Simulation summary

## ZrSiO4 (I41/amd), F on O's site next to F on O's site, charge +1, spin 1/2, about C2 symmetry, nucleus: Si with 4 O at 1.61 to 1.63 Å, 3.6 Å from the atom with the most spin, mean of 2 alike
r2SCAN on HSE06 geometries results
remark: this charge is never the stable one; the isotropic part lacks core polarization
isotropic ²⁹Si hyperfine coupling a: -0.36 MHz
axial ²⁹Si hyperfine coupling b (A∥ = a + 2b): -0.72 MHz

## Ir(CH2CHCH2)(CO)(a) → Ir(CO)(a) + CH2CHCH2(a) on the iridium (100) surface
harmonic transition-state theory on rev-vdW-DF2 results
remark: this method missed its lab check on barriers
log10 of the forward rate constant in s⁻¹ (200 °C): 9.5
log10 of the forward rate constant in s⁻¹ (300 °C): 10.2
log10 of the forward rate constant in s⁻¹ (400 °C): 10.7
log10 of the backward rate constant in s⁻¹ (300 °C, per site at unit coverages): 9.7

## clean Si0.5Ge0.5(001)-2×1, band of the bend of SiH bonded to two Ge and Si (2 modes per cell) at the reacting site after the step Si2H6(g) → Si2H5* + H* (at the two atoms of one dimer (bare Si and bare Si)), slab model with a cell area of 2.5 nm²
r2SCAN+rVV10 results
remark: not checked against measurements; the product may have lower forms
infrared intensity (per cell, field normal to the surface): 0.2 km/mol

## AlF3 adsorbed on Al-terminated Al3Ta(110) precovered with 8.6 C per nm², 1.4 nm² cell
rev-vdW-DF2 results
remark: the surface itself rearranges; the layer rearranges into a lower form than its reference; the layer has a lower arrangement that the search missed; may include a further rebuilding of the surface
shortest bond from adsorbate Al to surface Al: 2.94 Å
shortest bond from adsorbate F to surface Al: 1.84 Å
longest Al-F bond length within the adsorbate: 1.80 Å

## bulk solid MgCl2 (R-3m), etch reaction MgCl2(s) + CH3SH(g) → MgCl(SCH3)(g) + HCl(g)
ωB97M-V//r2SCAN+rVV10 results
remark: only r2SCAN+rVV10 has a lab check's verdict
overall reaction energy per atom removed: 3.60 eV

## reaction Rh(cyclo[CCH2CH2CHCHCH2CH2CH])(Cp)* → Rh(Cp)* + cyclo[CCH2CH2CHCHCH2CH2CH]* on Rh(100)
harmonic transition-state theory on r2SCAN+rVV10//rev-vdW-DF2 results
remark: the same calculation in rev-vdW-DF2 missed its lab check on barriers; the barrier may be too low, as DFT didn't follow the whole path; the barrier may be far too high, as the path may not begin at the reactant's lowest pose
log10 of the backward rate constant in s⁻¹ (300 °C, per site at unit coverages): 4.4

## tetragonal Al2SbAs (P-4m2, tetragonal), calcium replacing aluminum, ordered alloy
r2SCAN+rVV10 results
remark: this charge state isn't settled
distance from the Ca atom to its nearest neighbour, As (charge 0): 2.75 Å
displacement of the Ca atom from the lattice site (charge 0): 0.54 Å

## hydroxylated rutile SnO2(110) with 4.7 terminal and 4.7 bridging OH groups per nm², reaction O-H* + O-GaEt2* → (O)2GaEt* + C2H6 (later ligand exchange; following O-H* + GaEt3 → O-GaEt2* + C2H6; the grafted Ga is bonded to one O and one OH of the surface), 1.29 nm² simulation cell
rev-vdW-DF2//r2SCAN+rVV10 results
remark: not checked against measurements; other bonds change too; sensitive to the slab's thickness
reaction energy (to the separated products): 0.49 eV
reaction energy (to the adsorbed products, before desorption): 0.48 eV
desorption energy of the gaseous product: 0.01 eV